r2SCAN gives one nitrogen atom introduced into the amorphous Ti<sub>37</sub>Al<sub>27</sub>C<sub>36</sub> structure (results from individual cells averaged) (remark: not checked against measurements; the glass itself settled at a site, which makes this unsure; a cell of the glass isn't fully settled; a most stable site has a host atom moved to another place, and a lower one may have been missed; a learned potential made the glass) a ZPE correction to the solution energy at the lowest-energy site, relative to gaseous N<sub>2</sub> of 0.01 eV.